Simulation summary

crystal; space group; system; theory; result
FeB-type TiSi; -; (010) facet, 3.6 Å slab; LDA; density of states within about 0.2 eV of the Fermi level 0.907 states/eV per atom
Fe₂Si; I4/mmm; -; LDA; "density of states within about 0.2 eV of the Fermi level 0.777 states/eV per atom; mean Fermi velocity 2.821 10⁵ m/s; spin polarisation near the Fermi level 31.18 %; largest spin moment on one atom 1.151 μB"